Computed values

Crystal, Symmetry, Case, Method, Remark, Result
orthorhombic VFe2Sn3, #65, -, TM, -, average DOS within approximately ±0.2 eV of the Fermi level 0.689 states/eV per atom; spin polarisation in the vicinity of the Fermi level 12.13 %; max. atomic spin moment m_s 2.180 Bohr magnetons
tetragonal LaCoGe, #129, "biaxially strained by -2.25% in the (001) plane, cell otherwise fixed", PBEsol, -, average DOS within approximately ±0.2 eV of the Fermi level 0.583 states/eV per atom; spin polarisation in the vicinity of the Fermi level 39.24 %; max. atomic spin moment m_s 0.345 Bohr magnetons; mean biaxial stress (tension positive) -4.386 GPa
face-centered tetragonal In, -, -, r2SCAN, -, average DOS within approximately ±0.2 eV of the Fermi level 0.409 states/eV per atom; ⟨v_F⟩ 16.07 10⁵ m/s
tetragonal NbPt2Al5, #139, -, LDA, -, average DOS within approximately ±0.2 eV of the Fermi level 0.415 states/eV per atom
monoclinic In2STe2, #10, -, LDA, -, average DOS within approximately ±0.2 eV of the Fermi level 0.273 states/eV per atom
InAlSe2, P4/mmm, on the lattice of InSbSe2, LDA, -, average DOS within approximately ±0.2 eV of the Fermi level 0.534 states/eV per atom; ⟨v_F⟩ 7.158 10⁵ m/s
orthorhombic Sc4In3Te, #65, -, vdW-DF-cx, -, average DOS within approximately ±0.2 eV of the Fermi level 0.744 states/eV per atom
Nb5Ni2, I4/mmm, -, mBEEF, -, average DOS within approximately ±0.2 eV of the Fermi level 1.011 states/eV per atom
CuAl2-type Mo2B, -, (100) in-plane biaxial strain of -1.5%, mBEEF, "doubtful: the k-mesh, or the interpolation on it, may be too coarse", average DOS within approximately ±0.2 eV of the Fermi level 0.654 states/eV per atom
hexagonal UPtIn, #189, (10-10) in-plane biaxial strain of +4.5%, PBEsol, -, average DOS within approximately ±0.2 eV of the Fermi level 2.210 states/eV per atom; spin polarisation in the vicinity of the Fermi level 72.71 %; max. atomic spin moment m_s 1.998 Bohr magnetons; energy difference ΔE with respect to the unstrained lattice 38.13 meV atom⁻¹; mean biaxial stress (tension positive) 5.700 GPa
tetragonal MnNi7, #139, -, OFR2, -, average DOS within approximately ±0.2 eV of the Fermi level 1.026 states/eV per atom; spin polarisation in the vicinity of the Fermi level -59.93 %; max. atomic spin moment m_s 3.340 Bohr magnetons
cubic NbVBr6, #225, at a pressure of 1 GPa, vdW-DF, -, average DOS within approximately ±0.2 eV of the Fermi level 0.540 states/eV per atom; spin polarisation in the vicinity of the Fermi level -83.94 %; max. atomic spin moment m_s 2.615 Bohr magnetons
tetragonal MgTi4Co5, #123, -, PBEsol, doubtful, average DOS within approximately ±0.2 eV of the Fermi level 1.036 states/eV per atom; max. atomic spin moment m_s 0.002 Bohr magnetons; spin polarisation in the vicinity of the Fermi level 21.94 %
Ag, Pm-3n, -, PBEsol, -, average DOS within approximately ±0.2 eV of the Fermi level 0.282 states/eV per atom
cubic Ta3Sn, #223, -, HSE06, -, average DOS within approximately ±0.2 eV of the Fermi level 0.706 states/eV per atom
hexagonal CaLa2Ag6, #191, -, r2SCAN+SOC, -, average DOS within approximately ±0.2 eV of the Fermi level 0.722 states/eV per atom